DFT results

Task: estimate the r2SCAN+rVV10 result for orthorhombic BiO(NO3) (bismuthyl nitrate) in Pcca.
Answer: electrons per atom (filled shells, O 2p) 4.6 and band centre from the valence band top (filled shells, O 2p) -3.02 eV